## HfCp2 adsorbed on Si-terminated HfSi(210) (axes b < c < a)
rev-vdW-DF2 results
remark: this method missed its lab check
formation energy (against Hf(s), CH4(g) and H2(g)): 9.06 eV